First-principles data

Compound & Symmetry & System & Functional & Remark & Result \\
\hline
Au2Zn2Al & P2/c & Si atom occupying an Al lattice site, 1 out of 6 & AM05 & doubtful: it includes the strain energy of another functional's geometry & energy of substitution 1.04 eV \\
K2RuBr6 (110) surface & C2/m & film 11.7 angstroms in thickness & PBEsol+DMFT & - & calculated electronic band gap 0.49 eV \\
Sr2CdO3 (001) surface & Immm & film 10.4 angstroms in thickness & MACE-MPA-0 (machine-learned potential) & - & surface energy 1.10 J/m^2 \\
AgTlGeF6 & P312 & O substituting for F, 16.7% O & WC & - & net magnetic moment of the simulation cell (spin only) 1 μ_B; maximum local spin moment 0.409 μ_B \\
ordered SnS0.5Se1.5 & P-1 & ultrathin sheet, 2L & rev-vdW-DF2 & - & E_vac − E_VBM 6.24 eV \\
NbVRu2 (110) surface & P4/mmm & film 8.2 angstroms in thickness & HISS & - & calculated electronic band gap 0.00 eV \\
LaAuAs & P3m1 & (11-20) surface, 6.6 Å film & HISS & doubtful: it includes the strain energy of another functional's geometry & surface energy 0.92 J/m^2 \\
scheelite-type ZrSiO4 & - & Br atom occupying an O lattice site, 1 out of 16 & LDA & doubtful: it includes the strain energy of another functional's geometry & energy of substitution 7.91 eV \\
KSn2I5 & Fmmm & Ag substituting for Sn, 1 in 8 & r²SCAN & - & lattice constant a 12.49 Å; lattice parameter b 13.08 Å; c-axis length 15.86 Å; mean distance between the dopant and its 8 nearest neighbours 3.418 Å; change in average atomic volume 0.733 % \\
CdZn7S6Se2 & P3m1 & neutral antisite Cd on the Zn sublattice (site 6 of 7), 48-atom supercell & HSE & - & calculated widest band gap in the vicinity of the Fermi level 2.381 eV; calculated occupied-unoccupied gap 2.381 eV \\
Zr2CuS4 & I41/amd & - & GFN1-xTB (tight binding) & - & electronic DOS in a window of about ±0.4 eV centered on the Fermi energy 1.754 states/eV per atom \\
ScInN2 & Pmc21 & (010) surface, 18.3 Å film & LAK & doubtful: it includes the strain energy of another functional's geometry & surface energy 1.46 J/m^2 \\
BaMnIrAs2 (100) surface & I-4m2 & film 7.9 angstroms in thickness & r²SCAN & not the ground state; doubtful & near-E_F spin polarization 4.97 % \\
MgI2 & P3m1 & ultrathin sheet, 2L & rVV10 & - & E_vac − E_VBM 6.47 eV \\
In3Ga2AsSb4 & Cm & - & MACE-MPA-0+D3(BJ) (machine-learned potential) & - & G_VRH 20.57 GPa; Young's modulus (Voigt–Reuss–Hill average) 54.17 GPa; Poisson's ratio (Voigt–Reuss–Hill average) 0.317; H_V (empirical estimate) 3.106 GPa; longitudinal acoustic velocity (polycrystalline average) 3.696 km s⁻¹; polycrystalline transverse sound velocity 1.915 km s⁻¹ \\
ordered Sc0.8Al0.2N & I4/m & Sn atom occupying a Sc lattice site, 1 out of 12 & PET-MAD-S 1.6 (machine-learned potential) & - & energy of substitution 4.94 eV \\
antifluorite Na2Se & Fm-3m & neutral Na vacancy, 24-atom cell & HSE & doubtful: the cell's symmetry or starting geometry may have kept it from a lower structure & calculated occupied-unoccupied gap 0.000 eV \\
Zr2TiO6 (100) surface & P42/mnm & film 9.5 angstroms in thickness & HISS & - & calculated lowest direct band-gap energy E_dir 5.491 eV \\
Cs3InF4 & R3m & - & r²SCAN & - & G_VRH 9.00 GPa; Young's modulus (Voigt–Reuss–Hill average) 23.69 GPa; second-order elastic constant C11 33.41 GPa; second-order elastic constant C12 16.20 GPa; second-order elastic constant C13 15.55 GPa; second-order elastic constant C33 31.74 GPa \\
Y6RhZn & C2/m & neutral Rh monovacancy, 32-atom supercell & GGA-PBEsol & - & electronic DOS in a window of about ±0.4 eV centered on the Fermi energy 1.272 states/eV per atom \\
Mg2RuH4 & Cmcm & - & HSE & - & calculated widest band gap in the vicinity of the Fermi level 1.632 eV; calculated occupied-unoccupied gap 1.632 eV \\
Ta7Se12 & C2/m & Br substituting for Se (site 2 of 4), 1 in 24 & r2SCAN+SOC & doubtful: it includes the strain energy of another functional's geometry & energy of substitution 0.80 eV \\
AgCu3 & - & (110) slab, around 8 Å thick, {100} surface in the parent cubic setting, substitutional Pt on the outermost Ag sites & HSE & - & calculated electronic band gap 0.00 eV \\
Sc2Fe2CSn2 & C2/m & - & PET-OMat-S (machine-learned potential) & - & G_VRH 41.35 GPa; Young's modulus (Voigt–Reuss–Hill average) 107.7 GPa; Poisson's ratio (Voigt–Reuss–Hill average) 0.302; longitudinal acoustic velocity (polycrystalline average) 4.794 km s⁻¹; polycrystalline transverse sound velocity 2.553 km s⁻¹; Debye temperature (elastic) 331.1 K \\
YWN3 & Pmc21 & (010) surface, 11.8 Å film & LDA & doubtful: it includes the strain energy of another functional's geometry & surface energy 1.23 J/m^2 \\
SrScPt2Zn (100) surface & I-4m2 & film 4.2 angstroms in thickness & PET-MAD-S 1.6 (machine-learned potential) & - & surface energy 1.09 J/m^2 \\
Fe3PtNi4 & I4/mmm & Ga atom occupying a Pt lattice site, 1 out of 4 & GGA-PBEsol & - & energy of substitution -0.23 eV \\
Pb2SnS3 & - & (100) slab, around 8 Å thick, {110} surface in the parent cubic setting, substitutional Cd on the outermost Pb sites & r2SCAN+rVV10 & - & E_vac − E_VBM 5.14 eV \\
SrVNiAs2 & I-4m2 & neutral vanadium monovacancy, 25-atom supercell & r2SCAN+rVV10 & - & electronic DOS in a window of about ±0.4 eV centered on the Fermi energy 0.490 states/eV per atom; near-E_F spin polarization 4.40 %; net magnetic moment of the simulation cell (spin only) 3.582 μ_B; maximum local spin moment 1.179 μ_B \\
Sr2Ir3AuGa4 & C222 & Pb atom occupying a Ga lattice site (site 1 of 3), 1 out of 12 & r²SCAN & - & energy of substitution 1.35 eV \\
pyrite-type SiN2 & - & W atom occupying a Si lattice site, 1 out of 16 & r2SCAN+D3(BJ)-ATM & - & net magnetic moment of the simulation cell (spin only) 2 μ_B; maximum local spin moment 1.070 μ_B \\
Ti4BiN2S & P-6m2 & - & r²SCAN & - & electronic DOS in a window of about ±0.2 eV centered on the Fermi energy 0.494 states/eV per atom \\